DD-PBE0 on HSE06 geometries run on α-GaN, substitutional strontium impurity at the gallium site (Sr_Ga), charge +1, spin 1, about Cs symmetry, nucleus: Ga with 4 N at 1.91 to 1.99 Å, 1.99 Å from the atom with the most spin, mean of 2 alike finished: nuclear quadrupole coupling constant (NQCC) of gallium-69 = 25.3 MHz, spin density integrated over the atom's Voronoi cell = -0.004 electrons